Simulation summary

According to hybrid DFT (HSE06), gallium-site copper in wurtzite gallium(III) nitride (charge 0, spin 1, about Cs symmetry, nucleus: Ga with 4 N at 1.94 to 1.96 Å, 3.19 Å from the atom with the most spin, mean of 2 alike) has a ⁶⁹Ga quadrupole coupling constant of 5.31 MHz, a quadrupolar asymmetry parameter ηQ of 0.70, a Voronoi atomic spin population ρ of 0.001 electrons, a s contribution to the site's PAW-sphere spin magnetisation of -0.002 electrons, a p-orbital spin population in the atom's PAW sphere of -0.002 electrons and a d-projected spin magnetization within the atom's PAW sphere of 0.004 electrons.
At the DD-PBE0 on HSE06 geometries level, an aluminum–oxygen defect pair (Al_Zn–O_i) in IGZO (InGaZnO4) (space group P2/m) (Ga and Zn ordered in rows, charge 0, spin 1/2, about C1 symmetry, nucleus: Ga with 5 O at 1.82 to 2.18 Å, 1.82 Å from the atom with the most spin) (remark: this charge is never the stable one) shows a ⁶⁹Ga quadrupole coupling constant of -38.2 MHz and a Voronoi atomic spin population ρ of -0.006 electrons.